{"compound": "Co5Cr2V", "space_group": "I4/mmm", "method": "r2SCAN", "nearest neighbours (Co–Co) [Å]": 2.49, "nearest neighbours (V–Co) [Å]": 2.49, "nearest neighbours (Cr–Cr) [Å]": 2.50}
{"compound": "NpRb3Sb3Se8", "space_group": "R-3m", "method": "r²SCAN+rVV10 shifted to the HSE06 gap", "calculated onset above band gap [eV]": 0.47, "onset of direct absorption at 10 per μm [eV]": 2.66, "direct absorption at 589 nm [per μm]": 1.9, "efficiency of an ideal solar cell 0.5 μm thick by direct absorption [%]": 16.8}